First-principles data

MgInVO₄ (space group P4₁22)
functional: r2SCAN+U
conduction-band effective mass: 0.49 mₑ

TlGdMnS3 (space group Cmcm)
functional: r2SCAN+rVV10
conduction-band effective mass: 3.70 mₑ

Rb₂ZrAt₆ (space group Fm-3m)
functional: r2SCAN+rVV10
conduction-band effective mass: 1.20 mₑ

SrPuBr₄ (space group R-3m)
functional: r2SCAN+rVV10
conduction-band effective mass: 0.51 mₑ

Mg₈B₅N₁₀I (space group Imma)
functional: r²SCAN
conduction-band effective mass: 0.41 mₑ

Li₂Ca₄Si₄O₁₃ (space group P-1)
functional: r²SCAN
conduction-band effective mass: 0.52 mₑ

BaO3 (space group Aea2)
functional: r²SCAN
conduction-band effective mass: 1.40 mₑ

MgSO₄ (magnesium sulfate) (space group I4₁/amd)
functional: r²SCAN
conduction-band effective mass: 0.49 mₑ

K2LiNbO4 (space group P21/c)
functional: r²SCAN
conduction-band effective mass: 0.61 mₑ

scheelite-type sodium pertechnetate
functional: r²SCAN
conduction-band effective mass: 2.90 mₑ

SrNi₂F₆ (space group P-31m)
functional: r2SCAN+U
conduction-band effective mass: 9.90 mₑ

Rb₃Mg₂SnCl₉ (space group P-3m1)
functional: r2SCAN+rVV10
conduction-band effective mass: 0.47 mₑ

AgCuS (space group Pnma)
functional: r²SCAN
conduction-band effective mass: 1.10 mₑ

Ba₃ScNp₂O₉ (space group Cm)
functional: r²SCAN
conduction-band effective mass: 17.00 mₑ

K2Cu2PaTe4 (space group C2/m)
functional: r2SCAN+rVV10
conduction-band effective mass: 1.10 mₑ

NiO2 (space group P63mc)
functional: r2SCAN+U+rVV10
conduction-band effective mass: 0.89 mₑ

Ag₂HgO₂ (space group P4₃2₁2)
functional: r²SCAN
conduction-band effective mass: 1.00 mₑ

CrTaO₄ (chromium tantalate) (space group Cmmm)
functional: r2SCAN+U
conduction-band effective mass: 0.78 mₑ

Rb₃P₂Cl₉ (space group P-3m1)
functional: r2SCAN+rVV10
conduction-band effective mass: 0.54 mₑ

CaZrO₃ (calcium zirconate) (space group I4/mcm)
functional: r²SCAN
conduction-band effective mass: 0.87 mₑ

Sr4SbBr5 (space group Immm)
functional: r2SCAN+rVV10
conduction-band effective mass: 0.43 mₑ

CoSc₇Cl₁₂ (space group R-3)
functional: r²SCAN
conduction-band effective mass: 22.00 mₑ

AuP₁₀ (space group P-1)
functional: r2SCAN+rVV10
conduction-band effective mass: 0.78 mₑ

B1 cadmium selenide
functional: HSE06 with spin–orbit coupling
conduction-band effective mass: 0.18 mₑ
experiment: CdSe (P63mc): electron mass = 0.13 m_e (at Γ)

C₁₆H₁₇N (space group P2₁)
functional: r2SCAN+rVV10
conduction-band effective mass: 2.80 mₑ

RbSnSb (space group R3m)
functional: r2SCAN+rVV10
conduction-band effective mass: 0.25 mₑ

Li₅TlO₄ (space group P4₂/nmc)
functional: r²SCAN
conduction-band effective mass: 0.57 mₑ

MgNbO₃F (space group C2/m)
functional: r²SCAN
conduction-band effective mass: 2.70 mₑ

Fe2HfGe (space group Fm-3m)
functional: r²SCAN
conduction-band effective mass: 1.80 mₑ

RbPuO(AsO4) (space group C2/c)
functional: r²SCAN
conduction-band effective mass: 4.30 mₑ

BaReO₄ (space group I4₁/a)
functional: r²SCAN
conduction-band effective mass: 4.30 mₑ

C2H10Cl2N2 (space group P21/c)
functional: r2SCAN+rVV10
conduction-band effective mass: 0.77 mₑ